{"formula": "tetragonal HfZrGe₂O₈", "sg": "No. 119", "case": "+1.5% equibiaxial strain in (100)", "xc": "LDA", "theoretical band gap E_g [eV]": 4.08}
{"formula": "rhombohedral Sc₄Au₃In", "sg": "No. 166", "case": "-2% equibiaxial strain in (10-10)", "xc": "HSE06", "theoretical band gap E_g [eV]": 0.00}
{"formula": "monoclinic TaMoIr₁₀", "sg": "No. 12", "xc": "HSE06", "theoretical band gap E_g [eV]": 0.00}
{"formula": "orthorhombic In₂AlBAs₄", "sg": "No. 38", "case": "+0.75% equibiaxial strain in (001)", "xc": "LDA", "theoretical band gap E_g [eV]": 0.00}
{"formula": "KTlIn2Cl4", "sg": "P2/m", "case": "on the lattice of RbTlIn2Cl4", "xc": "HSE06", "theoretical band gap E_g [eV]": 2.85}
{"formula": "tetragonal AgZn₂AlTe₄", "sg": "No. 121", "case": "P = 1.5 GPa", "xc": "HSEsol", "theoretical band gap E_g [eV]": 2.15}
{"formula": "LaY3Pd4O10", "sg": "Pm", "xc": "DD-RSH-CAM+SOC", "theoretical band gap E_g [eV]": 3.92}
{"formula": "monoclinic tungsten(V) fluoride (WF₅)", "sg": "No. 15", "case": "-1.2% equibiaxial strain in (001)", "xc": "r2SCAN+rVV10", "theoretical band gap E_g [eV]": 0.00}
{"formula": "tetragonal MgTiCuPt", "sg": "No. 119", "case": "lattice fixed to that of MgTiIrPt", "xc": "HSE06", "theoretical band gap E_g [eV]": 0.00}
{"formula": "Al2TeSe4", "sg": "I4/m", "xc": "DD-PBE0", "theoretical band gap E_g [eV]": 2.13}
{"formula": "Be4TeO3", "sg": "Amm2", "xc": "HSE06", "theoretical band gap E_g [eV]": 0.52}
{"formula": "tetragonal Na₂SrSbF", "sg": "No. 123", "xc": "HSE06", "theoretical band gap E_g [eV]": 1.51}